Computed values

When LaAuSnTe3 (P2_1/m, monoclinic) is calculated with r²SCAN+rVV10, the mean Bader atomic volume of lanthanum is 23.5 Å³, the mean Bader atomic volume of gold is 23.1 Å³, the mean Bader atomic volume of tin is 24.4 Å³ and the mean Bader atomic volume of tellurium is 38.7 Å³.